At the PET-OMAD-S (machine-learned potential) level, Ga3PAs2 [P3m1] shows a shear modulus (Hill average) of 38.75 GPa, a Young's modulus (Hill average) of 97.75 GPa, an elastic constant C11 of 128.4 GPa, an elastic constant C12 of 42.79 GPa, an elastic constant C13 of 33.89 GPa and an elastic constant C33 of 136.7 GPa.
According to PET-OMat-S (machine-learned potential), TiCr4C5 [R-3m] has a shear modulus (Hill average) of 167.0 GPa, a Young's modulus (Hill average) of 414.6 GPa, an elastic constant C11 of 484.2 GPa, an elastic constant C12 of 154.7 GPa, an elastic constant C13 of 167.9 GPa and an elastic constant C33 of 457.2 GPa.
At the PET-OMAD-S+D3(BJ) (machine-learned potential) level, AsIn3PSb [P3m1] shows a shear modulus (Hill average) of 21.87 GPa, a Young's modulus (Hill average) of 57.96 GPa, an elastic constant C11 of 87.45 GPa, an elastic constant C12 of 38.86 GPa, an elastic constant C13 of 35.39 GPa and an elastic constant C33 of 103.5 GPa.
According to PET-MAD-S 1.6 (machine-learned potential), As8B5Sb3 [Pm] has a shear modulus (Hill average) of 18.02 GPa, a Young's modulus (Hill average) of 44.87 GPa, a Poisson's ratio (Hill average) of 0.245, a longitudinal speed of sound in a polycrystal of 3.249 km/s, a transverse speed of sound in a polycrystal of 1.888 km/s and an elastic Debye temperature of 226.4 K.
At the PET-OMat-S (machine-learned potential) level, zinc-blende ZnSe [F-43m] shows a shear modulus (Hill average) of 27.78 GPa, a Young's modulus (Hill average) of 71.46 GPa, an elastic constant C11 of 79.02 GPa, an elastic constant C12 of 44.01 GPa and an elastic constant C44 of 37.87 GPa. Experiment gives it a shear modulus of 29 GPa (polycrystal, 298 K), a Young's modulus of 71 GPa (298 K, Irtran 4), a C11 of 81 GPa (298 K), a C12 of 48.8 GPa (cubic ZnS structure) and a C44 of 44.1 GPa (298 K).
According to MACE-MPA-0 (machine-learned potential), FeMn2Ni [P4/mmm] has a shear modulus (Hill average) of 96.04 GPa, a Young's modulus (Hill average) of 223.9 GPa, an elastic constant C11 of 177.2 GPa, an elastic constant C12 of 43.79 GPa, an elastic constant C13 of 91.70 GPa and an elastic constant C33 of 227.6 GPa.
At the PET-OMat-S (machine-learned potential) level, Y6ScAlN8 [C2/m] shows a shear modulus (Hill average) of 104.1 GPa, a Young's modulus (Hill average) of 257.0 GPa, a Poisson's ratio (Hill average) of 0.235, a longitudinal speed of sound in a polycrystal of 7.401 km/s, a transverse speed of sound in a polycrystal of 4.357 km/s and an elastic Debye temperature of 602.5 K.
At the PBEsol level, InN3ScY [P3m1] shows a shear modulus (Hill average) of 105.5 GPa, a Young's modulus (Hill average) of 265.8 GPa, an elastic constant C11 of 353.4 GPa, an elastic constant C12 of 112.2 GPa and an elastic constant C13 of 97.48 GPa.
At the GFN1-xTB (tight binding) level, CoIrNi2Si4 [Pm] (remark: doubtful: it relaxed to a cell whose proportions differ from the given one's by over 8%) shows a shear modulus (Hill average) of 51.57 GPa and a Young's modulus (Hill average) of 136.3 GPa.
At the PET-OMat-S (machine-learned potential) level, Br6Cs2CuPb [Fm-3m] shows a shear modulus (Hill average) of 7.25 GPa, a Young's modulus (Hill average) of 19.75 GPa, an elastic constant C11 of 29.98 GPa, an elastic constant C12 of 20.93 GPa, an elastic constant C44 of 9.94 GPa and a Poisson's ratio (Hill average) of 0.363.
According to MACE-MPA-0 (machine-learned potential), Co2LiSn [Fm-3m] (with the lattice vectors of LiPd2Sn) has a shear modulus (Hill average) of 33.46 GPa, a Young's modulus (Hill average) of 79.38 GPa, an elastic constant C11 of 59.77 GPa, an elastic constant C12 of 33.37 GPa, an elastic constant C44 of 61.19 GPa and a Poisson's ratio (Hill average) of 0.186.
At the PET-OMAD-S (machine-learned potential) level, AsPPt10Tl2 [Pmmm] shows a shear modulus (Hill average) of 53.49 GPa and a Young's modulus (Hill average) of 147.7 GPa.
At the PET-OMat-S (machine-learned potential) level, Co2NbNi [Pmm2] shows a shear modulus (Hill average) of 83.47 GPa, a Young's modulus (Hill average) of 216.7 GPa, a Poisson's ratio (Hill average) of 0.298, a longitudinal speed of sound in a polycrystal of 5.703 km/s, a transverse speed of sound in a polycrystal of 3.060 km/s and an elastic Debye temperature of 437.8 K.
According to PBEsol, NiO [P42/mmc] has a shear modulus (Hill average) of 56.53 GPa, a Young's modulus (Hill average) of 155.7 GPa, an elastic constant C11 of 301.9 GPa, an elastic constant C12 of 104.1 GPa, an elastic constant C13 of 177.7 GPa and an elastic constant C33 of 462.0 GPa. Experimentally, NiO (Fm-3m) has a shear modulus of 84 GPa (298 K, fully dense) and a Young's modulus of 220 GPa (298 K, fully dense).
At the SevenNet-l3i5 (machine-learned potential) level, MnO2Zn [P3m1] shows a shear modulus (Hill average) of 24.26 GPa, a Young's modulus (Hill average) of 67.09 GPa, an elastic constant C11 of 123.1 GPa, an elastic constant C12 of 78.29 GPa, an elastic constant C13 of 76.36 GPa and an elastic constant C33 of 155.3 GPa.
According to MACE-MPA-0 (machine-learned potential), BiO7SbY2 [Imma] has a shear modulus (Hill average) of 74.77 GPa, a Young's modulus (Hill average) of 190.7 GPa, a Poisson's ratio (Hill average) of 0.275, a longitudinal speed of sound in a polycrystal of 6.047 km/s, a transverse speed of sound in a polycrystal of 3.367 km/s and an elastic Debye temperature of 460.9 K.